{"formula": "amorphous InGaZnO4 (cooled at 3 K/ps)", "case": "O atom (bonded to 3 Ga; 3.94 Å from the defect) at interstitial H (charge +1; as a hydroxyl; nearest metals Ga at 2.3 Å, Zn at 2.4 Å, Zn at 2.5 Å, Ga at 2.6 Å and Zn at 3.2 Å)", "xc": "DFT-r2SCAN", "remark": "such values missed their lab check; a learned potential made the glass", "quadrupole coupling C_Q of ¹⁷O [MHz]": 5.13, "field-gradient asymmetry η": 0.24}